Calculated properties

Formula  Symmetry  Case  Theory  Electron affinity [eV]
K2LiScCl6  I4/m  (100) surface, 13.8 Å film  HISS  2.75